Computed values

We ran r²SCAN+rVV10 on an M-phase (P21/c) ZrO2 (001) film with 6 layers of metal ions and vacuum on both sides (O adatoms bound as peroxide, 1 per 27 Å² on each surface) (remark: not checked against measurements) and found that its spacing between cation layers 1 and 2 (counted from the surface, mean of both faces) is 2.639 Å, its spacing between cation layers 2 and 3 (counted from the surface, mean of both faces) is 2.649 Å and its spacing between cation layers 3 and 4 (counted from the surface, mean of both faces) is 2.644 Å. When an unsupported 8-cation-layer (101) slab cleaved from ferroelectric o-HfO2 (Pca21) (biaxially strained by +1.5%, bare surfaces, polar axis [001]) is calculated with r²SCAN+rVV10 (remark: not checked against measurements; it may have no barrier to the lower form; only metastable), the spacing between cation layers 1 and 2 (counted from the polarization's positive face) is 1.284 Å, the spacing between cation layers 2 and 3 (counted from the polarization's positive face) is 2.066 Å, the spacing between cation layers 3 and 4 (counted from the polarization's positive face) is 1.653 Å, the spacing between cation layers 4 and 5 (counted from the polarization's positive face) is 1.823 Å, the spacing between cation layers 5 and 6 (counted from the polarization's positive face) is 1.820 Å and the spacing between cation layers 6 and 7 (counted from the polarization's positive face) is 1.923 Å. When a free-standing (100) film of 3 cation layers cut from rutile (P42/mnm) TiO2 (bare) is calculated with r²SCAN+rVV10 (remark: not checked against measurements), the spacing between cation layers 1 and 2 (counted from the surface, mean of both faces) is 2.248 Å. We ran r²SCAN+rVV10 on an unsupported 6-cation-layer (001) slab cleaved from ferroelectric o-Hf0.5Zr0.5O2 (Pca21) (alternating hafnium and zirconium planes, polar c axis, 2 H2O taken up for every 26 Å² of each face, faces designated by the polarization as cut) (remark: not checked against measurements; the film left that phase as it relaxed, and what it became depends on the search) and found that its spacing between cation layers 1 and 2 (counted from the polarization's positive face) is 2.315 Å, its spacing between cation layers 2 and 3 (counted from the polarization's positive face) is 2.830 Å, its spacing between cation layers 3 and 4 (counted from the polarization's positive face) is 2.307 Å, its spacing between cation layers 4 and 5 (counted from the polarization's positive face) is 2.831 Å and its spacing between cation layers 5 and 6 (counted from the polarization's positive face) is 2.315 Å. When a free-standing (101) film of 6 cation layers cut from rutile (P42/mnm) SnO2 (bare) is calculated with r²SCAN+rVV10 (remark: not checked against measurements), the spacing between cation layers 1 and 2 (counted from the surface, mean of both faces) is 2.608 Å, the spacing between cation layers 2 and 3 (counted from the surface, mean of both faces) is 2.668 Å and the spacing between cation layers 3 and 4 (counted from the surface, mean of both faces) is 2.648 Å. When a free-standing rock-salt (Fm-3m) MgO(100) slab with 4 cation layers (unpassivated) is calculated with r²SCAN+rVV10 (remark: not checked against measurements), the spacing between cation layers 1 and 2 (counted from the surface, mean of both faces) is 2.070 Å and the spacing between cation layers 2 and 3 (counted from the surface, mean of both faces) is 2.103 Å. When a free-standing (-201) film of 6 cation layers cut from β (C2/m) Ga2O3 (indexed on a 12.2 × 3.0 × 5.8 Å cell, 2×1 cell, with 1 H2O taken up on each face per 45 Å² cell) is calculated with r²SCAN+rVV10 (remark: not checked against measurements), the spacing between cation layers 1 and 2 (counted from the surface, mean of both faces) is 1.644 Å, the spacing between cation layers 2 and 3 (counted from the surface, mean of both faces) is 2.918 Å and the spacing between cation layers 3 and 4 (counted from the surface, mean of both faces) is 1.846 Å. When a free-standing (100) film of 2 cation layers cut from body-centred tetragonal (P42/mnm) GaN (indexed on a 5.5 × 5.5 × 3.2 Å cell, bare) is calculated with r²SCAN+rVV10 (remark: not checked against measurements), the spacing between cation layers 1 and 2 (counted from the surface, mean of both faces) is 2.473 Å. We ran r²SCAN+rVV10 on free-standing wz-AlN(11-20) (bulk space group P6_3mc, thickness of 3 cation layers) (unpassivated) (remark: not checked against measurements) and found that its spacing between cation layers 1 and 2 (counted from the surface, mean of both faces) is 1.398 Å. We ran r²SCAN+rVV10 on a free-standing (001) film of 6 cation layers cut from θ (C2/m) Al2O3 (indexed on a 11.8 × 2.9 × 5.6 Å cell, 2×1 cell, with 2 × (O replaced by NH) on each face per 34 Å² cell) (remark: not checked against measurements) and found that its spacing between cation layers 1 and 2 (counted from the surface, mean of both faces) is 2.627 Å, its spacing between cation layers 2 and 3 (counted from the surface, mean of both faces) is 2.829 Å and its spacing between cation layers 3 and 4 (counted from the surface, mean of both faces) is 2.603 Å. We ran r²SCAN+rVV10 on a free-standing fluorite-type CeO2 (Fm-3m) nanosheet with (111) faces and 5 cation layers (double-sided H2O adsorption, 3 per side per 51 Å² cell) (remark: not checked against measurements; sensitive to the arrangement of H) and found that its spacing between cation layers 1 and 2 (counted from the face with the higher vacuum level) is 3.126 Å, its spacing between cation layers 2 and 3 (counted from the face with the higher vacuum level) is 3.135 Å, its spacing between cation layers 3 and 4 (counted from the face with the higher vacuum level) is 3.135 Å and its spacing between cation layers 4 and 5 (counted from the face with the higher vacuum level) is 3.125 Å. We ran r²SCAN+rVV10 on a free-standing (110) film of 11 cation layers cut from zinc blende (F-43m) ZnO (indexed on a 4.5 × 4.5 × 4.5 Å cell, bare) (remark: not checked against measurements) and found that its spacing between cation layers 1 and 2 (counted from the surface, mean of both faces) is 1.325 Å, its spacing between cation layers 2 and 3 (counted from the surface, mean of both faces) is 1.679 Å, its spacing between cation layers 3 and 4 (counted from the surface, mean of both faces) is 1.575 Å, its spacing between cation layers 4 and 5 (counted from the surface, mean of both faces) is 1.619 Å and its spacing between cation layers 5 and 6 (counted from the surface, mean of both faces) is 1.602 Å.